Task: estimate the r2SCAN meta-GGA result for brittle cleavage parallel to the (111) crystallographic plane of beryllium selenide (F-43m) (remark: this method missed its lab check; may depend on the slab's thickness; leaves out plastic flow and lattice trapping).
Answer: ideally brittle (Griffith) mode I toughness, minimised over crack front orientation 0.484 MPa m^0.5 and mode I critical stress intensity factor from the Griffith criterion, maximized over crack-front directions 0.487 MPa m^0.5

Task: estimate the r2SCAN meta-GGA result for brittle cleavage parallel to the (0001) crystallographic plane of IrAl3 (P63/mmc) (structure type: Na3As) (remark: this method missed its lab check; r2SCAN probably overstates the clean faces' magnetism; may depend on the slab's thickness; leaves out plastic flow and lattice trapping).
Answer: Griffith critical stress intensity factor K_Ic 0.83 MPa m^0.5